We ran rev-vdW-DF2//r2SCAN+rVV10 on MoO2Cl2 adsorbed on a full inhibitor layer of acetylacetone (enol) (bound by Hacac + OH* → C5H7O2* + H2O; 0.7 per nm²) on SiOCH, modeled as methylated amorphous SiO$_2$ with 2.8 Si-CH$_3$ and 1.4 OH per nm² (1.45 nm² cell) (remark: not checked against measurements; one patch of a glass that a learned potential made; the slab may have a lower form) and found that its molecular adsorption energy (negative if bound) is -0.40 eV.